Calculated properties

At the r²SCAN+rVV10 level, an Mg atom adsorbed on free-standing defective graphene with a tetravacancy, one C and its first-neighbour shell being absent (at the first-order saddle point of the penetration path) shows a d$_{⊥}$ from the sheet mid-plane of 0.00 Å, a Q$_{B}$(Mg) of 1.77 e, a μ_Mg (Hirshfeld) of 0.00 μB, a net spin magnetization of 0 μB, a nearest-neighbor Mg–C distance of 2.31 Å and an energy cost of deforming the sheet of 0.21 eV.
At the r²SCAN+rVV10 level, single Ag atom on freestanding graphene containing a C monovacancy at 2% biaxial tension (at the first-order saddle point of the penetration path) shows a d$_{⊥}$ from the sheet mid-plane of 0.00 Å, a Q$_{B}$(Ag) of 0.57 e, a μ_Ag (Hirshfeld) of 0.09 μB, a net spin magnetization of 1 μB, a nearest-neighbor Ag–C distance of 1.86 Å and an energy cost of deforming the sheet of 2.31 eV.
At the r²SCAN+rVV10 level, one Hf atom on suspended single-layer 1T-PtS$_{2}$ with a closest-spaced pair of V_S, one per face (at the first-order saddle point of the penetration path) shows a d$_{⊥}$ from the sheet mid-plane of 0.66 Å, a Q$_{B}$(Hf) of 2.04 e, a μ_Hf (Hirshfeld) of 0.00 μB, a net spin magnetization of 0 μB, a nearest-neighbor Hf–S distance of 2.38 Å and a nearest-neighbor Hf–Pt distance of 2.46 Å.
According to r²SCAN+rVV10, one Al atom on free-standing pristine graphene, at 4% biaxial tension (where it lands) (remark: this method missed its lab check) has a d$_{⊥}$ from the sheet mid-plane of 2.10 Å.
At the r²SCAN+rVV10 level, one Cr atom on a free-standing trigonal-prismatic (1H) MoSe$_{2}$ monolayer lacking one Se atom in the upper face and the Se atom directly beneath it (at the first-order saddle point of the penetration path) shows a d$_{⊥}$ from the sheet mid-plane of 0.31 Å, a Q$_{B}$(Cr) of 0.73 e, a μ_Cr (Hirshfeld) of 0.94 μB, a net spin magnetization of 0 μB, a nearest-neighbor Cr–Mo distance of 2.34 Å and a nearest-neighbor Cr–Se distance of 2.43 Å.
At the r²SCAN+rVV10 level, lone Zn adatom on a suspended h-BN sheet, one layer thick, with a tetravacancy of one N and its three neighbours, its 6 edge atoms replaced by O (adatom at its binding site) (remark: this method missed its lab check) shows a d$_{⊥}$ from the sheet mid-plane of 2.23 Å.
According to r²SCAN+rVV10, one Mo atom on free-standing monolayer 1T-SnS2 with two S vacancies, one in each face and as close as they can be (where it lands) (remark: this method missed its lab check) has a d$_{⊥}$ from the sheet mid-plane of 1.19 Å.
At the r²SCAN+rVV10 level, a lone lithium (Li) atom on free-standing monolayer hexagonal BN with a single B vacancy whose 3 surrounding atoms are O-substituted (adatom at its binding site) (remark: this method missed its lab check) shows a d$_{⊥}$ from the sheet mid-plane of 1.20 Å.
At the r²SCAN+rVV10 level, one Mo atom on free-standing graphene with a divacancy whose 4 rim atoms are replaced by N and O in turn (at its deepest site) (remark: a lower state that displaces an atom of the sheet isn't counted) shows a d$_{⊥}$ from the sheet mid-plane of 0.18 Å, a Q$_{B}$(Mo) of 1.66 e, a μ_Mo (Hirshfeld) of 1.81 μB, a net spin magnetization of 2 μB, a nearest-neighbor Mo–O distance of 1.98 Å and a nearest-neighbor Mo–C distance of 2.01 Å.
At the r²SCAN+rVV10 level, one He atom on free-standing graphene with a six-atom hole (one ring) (at the bottom of the physisorption potential well) shows an absolute height relative to the sheet midplane of 2.46 Å, a distance to the defect center projected onto the sheet plane of 0.01 Å, a Bader effective charge of He of -0.01 e, a shortest guest–sheet He–C distance of 3.81 Å, a maximum atomic displacement in the sheet of 0.00 Å and a total magnetic moment μ$_{tot}$ (spin contribution) of 0.00 μB.
At the r²SCAN+rVV10 level, one Ne atom on free-standing monolayer 1H-WS2 with two S vacancies, one in each face and as close as they can be (at the maximum of the minimum-energy path through the sheet) (remark: bonds of the sheet break open; new bonds form within the sheet) shows an absolute height relative to the sheet midplane of 0.01 Å, a distance to the defect center projected onto the sheet plane of 0.96 Å, a Bader effective charge of Ne of -0.11 e, a shortest guest–sheet Ne–W distance of 2.27 Å, a hole enlargement (displacement away from the guest in the sheet plane, averaged over the nearest atoms) of 0.73 Å and a maximum atomic displacement in the sheet of 1.60 Å.
According to r²SCAN+rVV10, single-atom Co on a suspended graphene monolayer with a 21.8° misorientation tilt grain boundary built from pentagons and heptagons (at the first-order saddle point of the penetration path) has a d$_{⊥}$ from the sheet mid-plane of 0.19 Å, a Q$_{B}$(Co) of 0.73 e, a μ_Co (Hirshfeld) of 1.00 μB, a net spin magnetization of 1 μB, a nearest-neighbor Co–C distance of 1.66 Å and an energy cost of deforming the sheet of 5.61 eV.
According to rev-vdW-DF2, one Sc atom on free-standing monolayer 1H-NbS2 with two S vacancies, one in each face and as close as they can be (where it lands) (remark: the same calculation in r2SCAN+rVV10 missed its lab check) has a d$_{⊥}$ from the sheet mid-plane of 2.30 Å.
According to r²SCAN+rVV10, a single fluorine atom on an unsupported h-BN monolayer missing one boron atom (at a site where it displaces an atom of the sheet) (remark: bonds of the sheet break open; new bonds form within the sheet) has an absolute height relative to the sheet midplane of 1.65 Å, a distance to the defect center projected onto the sheet plane of 1.90 Å and a shortest guest–sheet F–B distance of 1.35 Å.
At the r²SCAN+rVV10 level, one Fe atom on free-standing pristine monolayer 1T-HfS2 (where it lands) (remark: this method missed its lab check) shows a d$_{⊥}$ from the sheet mid-plane of 1.99 Å.
At the r²SCAN+rVV10 level, one Cs atom on free-standing graphene with a divacancy whose 4 rim atoms are replaced by O (at the transition state for passing through) shows a d$_{⊥}$ from the sheet mid-plane of 0.02 Å, a Q$_{B}$(Cs) of 0.86 e, a nearest-neighbor Cs–O distance of 2.53 Å, a nearest-neighbor Cs–C distance of 2.58 Å and an energy cost of deforming the sheet of 5.53 eV.
At the r²SCAN+rVV10 level, Pd adatom on freestanding 1H-MoS$_{2}$ (monolayer) with one Mo atom substituted by Re (adatom at its binding site) (remark: this method missed its lab check) shows a d$_{⊥}$ from the sheet mid-plane of 2.80 Å.
At the r²SCAN+rVV10 level, one Na atom on suspended graphene with a tetravacancy of one C and its three nearest neighbours, mono-H-terminated at all 6 rim atoms (adatom at its binding site) (remark: this method missed its lab check) shows a d$_{⊥}$ from the sheet mid-plane of 1.97 Å.
At the r²SCAN+rVV10 level, one Au atom on a perfect, vacancy-free 1T-ZrS$_{2}$ ML sheet (freestanding) (adatom at its binding site) (remark: this method missed its lab check) shows a d$_{⊥}$ from the sheet mid-plane of 1.99 Å.
According to r²SCAN+rVV10, one Pd atom on free-standing monolayer h-BN with a six-atom hole (one ring) whose 6 rim atoms each carry one H (at the transition state for passing through) has a d$_{⊥}$ from the sheet mid-plane of 0.10 Å, a Q$_{B}$(Pd) of -0.01 e, a μ_Pd (Hirshfeld) of 0.00 μB, a net spin magnetization of 0 μB, a nearest-neighbor Pd–H distance of 1.83 Å and an energy cost of deforming the sheet of 0.21 eV.
At the r²SCAN+rVV10 level, Cu single atom on pristine InSe monolayer, free-standing (adatom at its binding site) (remark: this method missed its lab check) shows a d$_{⊥}$ from the sheet mid-plane of 2.72 Å.
According to r²SCAN+rVV10, one Cd atom on free-standing graphene with a six-atom hole (one ring) whose 6 rim atoms each carry one H (where it lands) (remark: this method missed its lab check) has a d$_{⊥}$ from the sheet mid-plane of 2.61 Å.
At the r²SCAN+rVV10 level, one Ti atom on a free-standing pristine MoTe$_{2}$ monolayer with the trigonal prismatic 1H structure (at the first-order saddle point of the penetration path) shows a d$_{⊥}$ from the sheet mid-plane of 2.25 Å, a Q$_{B}$(Ti) of 1.19 e, a μ_Ti (Hirshfeld) of 0.41 μB, a net spin magnetization of 0 μB, a nearest-neighbor Ti–Te distance of 2.51 Å and a nearest-neighbor Ti–Mo distance of 2.54 Å.
At the r²SCAN+rVV10 level, one He atom on free-standing pristine monolayer 1T-PtSe2 (at the transition state for passing through) (remark: bonds of the sheet break open) shows an absolute height relative to the sheet midplane of 0.34 Å, a Bader effective charge of He of -0.07 e, a shortest guest–sheet He–Pt distance of 2.03 Å, a hole enlargement (displacement away from the guest in the sheet plane, averaged over the nearest atoms) of 0.10 Å, a maximum atomic displacement in the sheet of 0.91 Å and a substrate deformation energy of 1.92 eV.